hcp Lu, (0001) surface, thickness t = 10.9 Å / WC (remark: doubtful: it includes the strain energy of another functional's geometry) / surface energy γ 1.3 J/m2
rutile O₂Sn (space group P4₂/mnm, tetragonal), (001) surface, thickness t = 8.1 Å / PET-MAD-S 1.6 (machine-learned potential) / surface energy γ 2.2 J/m2
CoNi₂Si₆ (space group P3̄m1, trigonal), (101̄0) surface, thickness t = 13.2 Å / revPBE (remark: doubtful: it includes the strain energy of another functional's geometry) / surface energy γ 1.5 J/m2
Mo₂Ta (space group Fmmm, orthorhombic), (100) surface, thickness t = 6.3 Å / RPBE (remark: doubtful: it includes the strain energy of another functional's geometry) / surface energy γ 3.2 J/m2
AlAsPTl (space group P3m1, trigonal), (112̄0) surface, thickness t = 6.2 Å / optB88-vdW (remark: doubtful: it includes the strain energy of another functional's geometry) / surface energy γ 0.6 J/m2
CsCl-type CdGd (space group Pm3̄m, cubic), (110) surface, thickness t = 5.3 Å / PBEsol / surface energy γ 1.0 J/m2
Au5CuSn6 (space group C2/m), (100) surface, 6.6 Å film / PBEsol / surface energy γ 0.8 J/m2
CdSeTeZn (space group P3m1, trigonal), (112̄0) surface, thickness t = 4.3 Å / LAK (remark: doubtful: it includes the strain energy of another functional's geometry) / surface energy γ 0.1 J/m2
RuNiSi2 (space group P4/mmm), (110) surface, 6.2 Å film / SevenNet-l3i5 (machine-learned potential) / surface energy γ 1.1 J/m2
wurtzite TeZn, (112̄0) surface, thickness t = 8.5 Å / MACE-MPA-0 (machine-learned potential) / surface energy γ 0.2 J/m2; vs observed: TeZn (F-43m): surface energy = 0.56 J/m² ((110) face, fracture energy, fracture experiments)
KScO2 (space group R-3m), (11-20) surface, 8.0 Å film / LDA / surface energy γ 1.4 J/m2
CSnTeZn (space group R3m, rhombohedral), (112̄0) surface, thickness t = 5.7 Å / PET-MAD-S 1.6 (machine-learned potential) / surface energy γ 0.4 J/m2
cinnabar-type HgSe, (101̄0) surface, thickness t = 13.5 Å / PBEsol / surface energy γ 0.3 J/m2
MoNb (space group Cmmm, orthorhombic), (100) surface, thickness t = 12.9 Å / PBE / surface energy γ 3.0 J/m2
AsPTa₂ (space group Imm2, orthorhombic), (010) surface, thickness t = 5.1 Å / PBE / surface energy γ 2.6 J/m2
MoTaW (space group Cmmm, orthorhombic), (010) surface, thickness t = 20.3 Å / EAM (force field) / surface energy γ 2.3 J/m2